- fully H-terminated Si(111) surface dosed with a further 1.7 H atoms per nm², recoil ejection of H from the surface, outermost H coordinated to 1 Si of the surface, kicked straight out along the normal, lateral cell area 1.15 nm², 0 K: r2SCAN meta-GGA (remark: this method missed its lab check on differences between elements' cohesive energies) vertical dissociation energy for removing a neutral hydrogen atom at fixed geometry 3.45 eV
- bare TiN(111), ending in Ti, recoil ejection of Ti from the surface, outermost Ti atom with 3 Ti-N bonds to the surface, recoil along the outward surface normal, 0.93 nm² cell, 0 K: r2SCAN+rVV10 on r2SCAN geometries (remark: not checked against measurements; r2SCAN probably overstates the slab's magnetism; the free atom's calculated spin isn't the real one's) vertical dissociation energy for removing a neutral titanium atom at fixed geometry 7.07 eV